When the third transition state in the aqueous cleavage of the Si-O bond of Si(OH)3-OSiH3 (a cluster model of SiO2) by water (helped by HF) (3 further explicit waters, etchant at 1 mol/L, associative path; at this point: H transfer) is calculated with ωB97M-V/SMD//B3LYP-D4, the Si-O Wiberg bond order (bond to the leaving group) is 0.43, the intrinsic atomic orbital charge on the central Si is 1.87 e and the intrinsic atomic orbital charge on the leaving O is -0.92 e.

We ran ωB97M-V/SMD//B3LYP-D4 on the first transition state in the aqueous cleavage of the Si-O bond of SiF3-OB(OH)2 (a cluster model of borosilicate glass) by water (helped by H3PO4) (3 further explicit waters, etchant at 1 mol/L, associative path; at this point: Si-O forms) and found that its Si-O Wiberg bond order (bond to the leaving group) is 0.72, its intrinsic atomic orbital charge on the central Si is 2.08 e, its intrinsic atomic orbital charge on the leaving O is -0.88 e and its Si-O Wiberg bond order (forming bond) is 0.25.

When the second transition state in the aqueous cleavage of the Si-O bond of Si(OCH3)2(CH2OC(O)(C(CH3)(=CH2)))-OCH3 by acid hydrolysis with H3O⁺ (3 further explicit waters, etchant at 1 mol/L, associative path; at this point: Si-O breaks and H transfer) is calculated with ωB97M-V/SMD//B3LYP-D4, the Si-O Wiberg bond order (bond to the leaving group) is 0.19, the intrinsic atomic orbital charge on the central Si is 1.77 e and the intrinsic atomic orbital charge on the leaving O is -0.57 e.

We ran ωB97M-V/SMD//B3LYP-D4 on the first transition state in the aqueous cleavage of the Si-O bond of Si(OSiH3)2(CH3)-OSiH3 (a cluster model of a low-k organosilicate) by water (helped by H3PO4) (3 further explicit waters, etchant at 1 mol/L, associative path; at this point: Si-O forms and 2 H transfers) and found that its Si-O Wiberg bond order (bond to the leaving group) is 0.42, its intrinsic atomic orbital charge on the central Si is 1.76 e, its intrinsic atomic orbital charge on the leaving O is -0.90 e and its Si-O Wiberg bond order (forming bond) is 0.41.

When the first transition state in the aqueous cleavage of the Si-O bond of Si(OH)2-O in the ring Si(OH)2O(SiH2O)2 (a cluster model of strained SiO2) by F⁻ (3 further explicit waters, etchant at 1 mol/L, associative path; at this point: Si-F forms) is calculated with ωB97M-V/SMD//B3LYP-D4, the Si-O Wiberg bond order (bond to the leaving group) is 0.68, the intrinsic atomic orbital charge on the central Si is 1.90 e, the intrinsic atomic orbital charge on the leaving O is -1.02 e and the Si-F Wiberg bond order (forming bond) is 0.20.

We ran ωB97M-V/SMD//B3LYP-D4 on the first transition state in the aqueous cleavage of the Si-O bond of Si(OSiH3)(OH)2-OSiH3 (a cluster model of SiO2) by NH2OH (by its O) (3 further explicit waters, etchant at 1 mol/L, associative path; at this point: Si-O forms) and found that its Si-O Wiberg bond order (bond to the leaving group) is 0.68, its intrinsic atomic orbital charge on the central Si is 1.89 e, its intrinsic atomic orbital charge on the leaving O is -1.02 e and its Si-O Wiberg bond order (forming bond) is 0.19.

When the third intermediate in the aqueous cleavage of the Si-O bond of Si(OH)3-OB(OH)3⁻ (a cluster model of borosilicate glass) by HF with H3O⁺ (3 further explicit waters, etchant at 1 mol/L, its parts already together, associative path; at this point: adduct) is calculated with ωB97M-V/SMD//B3LYP-D4, the Si-O Wiberg bond order (bond to the leaving group) is 0.42, the intrinsic atomic orbital charge on the central Si is 1.94 e, the intrinsic atomic orbital charge on the leaving O is -0.73 e and the Si-F Wiberg bond order (new bond) is 0.52.

When the transition state in the aqueous cleavage of the Si-O bond of Si(CH3)3-OSiH3 (a cluster model of a low-k organosilicate) by H3PO4 (3 further explicit waters, etchant at 1 mol/L, direct path with no adduct; at this point: Si-O forms, Si-O breaks and 3 H transfers) is calculated with ωB97M-V/SMD//B3LYP-D4, the Si-O Wiberg bond order (bond to the leaving group) is 0.44, the intrinsic atomic orbital charge on the central Si is 1.50 e, the intrinsic atomic orbital charge on the leaving O is -0.91 e and the Si-O Wiberg bond order (forming bond) is 0.23.

We ran ωB97M-V/SMD//B3LYP-D4 on the Si(OH)F2-OSi(OH)3 cluster model of SiO2 at the second transition state of silicon–oxygen bond scission by OH⁻ in aqueous medium (3 further explicit waters, etchant at 1 mol/L, associative path; at this point: Si-O breaks) and found that its Si-O Wiberg bond order (bond to the leaving group) is 0.13, its intrinsic atomic orbital charge on the central Si is 2.01 e and its intrinsic atomic orbital charge on the leaving O is -1.05 e.

When the second intermediate in the aqueous cleavage of the Si-O bond of Si(OH)3-OGa(OH)2(H2O) (a cluster model of a silicate of Ga) by water (helped by H3PO4) (3 further explicit waters, etchant at 1 mol/L, associative path; at this point: adduct) is calculated with ωB97M-V/SMD//B3LYP-D4, the Si-O Wiberg bond order (bond to the leaving group) is 0.57, the intrinsic atomic orbital charge on the central Si is 1.89 e and the intrinsic atomic orbital charge on the leaving O is -0.82 e.

We ran ωB97M-V/SMD//B3LYP-D4 on the third intermediate in the aqueous cleavage of the Si-O bond of Si(OH)F2-OSiH3 (a cluster model of SiO2) by water (helped by NH4⁺) (3 further explicit waters, etchant at 1 mol/L, associative path; at this point: adduct) and found that its Si-O Wiberg bond order (bond to the leaving group) is 0.39, its intrinsic atomic orbital charge on the central Si is 1.98 e and its intrinsic atomic orbital charge on the leaving O is -0.87 e.

We ran ωB97M-V/SMD//B3LYP-D4 on the first transition state in the aqueous cleavage of the Si-O bond of Si(OSi(OH)3)2F-OSi(OH)3 (a cluster model of SiO2) by HF (3 further explicit waters, etchant at 1 mol/L, associative path; at this point: Si-F forms and H transfer) and found that its Si-O Wiberg bond order (bond to the leaving group) is 0.70, its intrinsic atomic orbital charge on the central Si is 1.99 e, its intrinsic atomic orbital charge on the leaving O is -1.01 e and its Si-F Wiberg bond order (forming bond) is 0.22.